Formula & Space group & System & Method & Remark & Result \\
\hline
FeCoB & Fmmm & - & DFT (PBEsol) & - & DOS within ~0.2 eV of E$_{F}$ 0.816 states/eV per atom; spin polarization around the Fermi energy -19.40 %; largest local spin magnetic moment μ$_{spin}$ 1.740 μB \\
In$_{2}$PSb & R-3m & - & PBE+D4 & doubtful: it includes the strain energy of another functional's geometry & formation energy per atom 0.0 eV atom⁻¹ \\
Pb$_{4}$SSe$_{2}$Te & Pmm2 & - & DFT (PBEsol) & - & lattice parameter along the a axis 4.335 Å; unit-cell parameter b 6.172 Å; lattice parameter c 8.724 Å \\
gold(I) bromide (AuBr) & P4$_{2}$/ncm & nanosheet, 2-layer slab & revTPSS & - & electron affinity 3.4 eV \\